Computed values

[DFT-r2SCAN] LiNb₁₃O₃₃ (C2/m): electric field gradient (EFG) V_zz at lithium nuclei = 0.195 ×10²¹ V/m², EFG asymmetry (Li) = 0.50, magnitude of C_Q(Li) = 0.189 MHz, highest NQR transition frequency for Li = 0.098 MHz
[DFT-r2SCAN] CaAl₂Ge₂O₈ (P3̄): electric field gradient (EFG) V_zz at calcium nuclei = -0.49 ×10²¹ V/m², EFG asymmetry (Ca) = 0.00, magnitude of C_Q(Ca) = 0.488 MHz, highest NQR transition frequency for Ca = 0.105 MHz, electric field gradient (EFG) V_zz at aluminum nuclei = -0.66 ×10²¹ V/m², EFG asymmetry (Al) = 0.00
[r2SCAN+rVV10] TlGdS2 (R-3m): electric field gradient (EFG) V_zz at sulfur nuclei = 1.16 ×10²¹ V/m², EFG asymmetry (S) = 0.01, magnitude of C_Q(S) = 1.94 MHz, highest NQR transition frequency for S = 0.970 MHz
[r2SCAN+U] Na₂VO(P₂O₇) (P2₁/c): electric field gradient (EFG) V_zz at vanadium nuclei = 0.73 ×10²¹ V/m², EFG asymmetry (V) = 0.40, magnitude of C_Q(V) = 0.919 MHz, highest NQR transition frequency for V = 0.194 MHz
[DFT-r2SCAN] RbZnBe₃F₉ (P6̄c2): electric field gradient (EFG) V_zz at rubidium nuclei = 5.20 ×10²¹ V/m², EFG asymmetry (Rb) = 0.00, magnitude of C_Q(Rb) = 16.8 MHz, highest NQR transition frequency for Rb = 8.39 MHz, electric field gradient (EFG) V_zz at zinc nuclei = -0.34 ×10²¹ V/m², EFG asymmetry (Zn) = 0.00
[r2SCAN+rVV10] Rb5GaAs2 (R-3m): electric field gradient (EFG) V_zz at gallium nuclei = -20.3 ×10²¹ V/m², EFG asymmetry (Ga) = 0.00, magnitude of C_Q(Ga) = 84.1 MHz, highest NQR transition frequency for Ga = 42.0 MHz, electric field gradient (EFG) V_zz at arsenic nuclei = 12.5 ×10²¹ V/m², EFG asymmetry (As) = 0.00
[DFT-r2SCAN] Li₂SrGeO₂S₂ (C2): electric field gradient (EFG) V_zz at lithium nuclei = -0.30 ×10²¹ V/m², EFG asymmetry (Li) = 0.71, magnitude of C_Q(Li) = 0.291 MHz, highest NQR transition frequency for Li = 0.157 MHz, electric field gradient (EFG) V_zz at strontium nuclei = -9.87 ×10²¹ V/m², EFG asymmetry (Sr) = 0.33
[r2SCAN+rVV10] AuVO₄ (Cc): electric field gradient (EFG) V_zz at vanadium nuclei = 6.12 ×10²¹ V/m², EFG asymmetry (V) = 0.42, magnitude of C_Q(V) = 7.70 MHz, highest NQR transition frequency for V = 1.62 MHz